Computed values

Y4SnSb2 (space group I-42d) by r2SCAN+rVV10 → states at the Fermi level 0.48 per eV per atom
Ba2TeSe (space group R-3m) by r2SCAN+rVV10 → formation energy -2.24 eV/atom
CsLiTlCl3 (space group P21/m) by r2SCAN+rVV10 → mean Bader basin volume (Cs) 37.4 Å³, mean Bader basin volume (Li) 3.7 Å³, mean Bader basin volume (Tl) 32.9 Å³, mean Bader basin volume (Cl) 35.4 Å³
Tl2Pb2TeO6 (space group C2/m) by r2SCAN meta-GGA → electron density of states mass 0.74 m_e, effective density of conduction states at 300 K 1.6e+19 per cm³, distance to the next conduction band 0.91 eV, hole mass 1.1 m_e, hole density of states mass 1.7 m_e, effective density of valence states at 300 K 5.8e+19 per cm³
Ba2PdAu3Sn4 (space group P-4m2) by r2SCAN meta-GGA → states at the Fermi level per eV per atom of its element (Ba 5d) 0.52, states at the Fermi level per eV per atom of its element (Pd 4d) 0.31, states at the Fermi level per eV per atom of its element (Au 5d) 0.11, states at the Fermi level per eV per atom of its element (Sn 5s) 0.080, states at the Fermi level per eV per atom of its element (Sn 5p) 0.55
LaScPd2Ge2 (space group P-3m1) by r2SCAN meta-GGA → bulk modulus 108 GPa
W2N3 (space group P63/mmc) by r2SCAN+rVV10 → interband ε2 (3 eV) 12, interband ε2 (5 eV) 11
LaCoIn (space group Pnma) by r2SCAN meta-GGA → volume 23.1 Å³/atom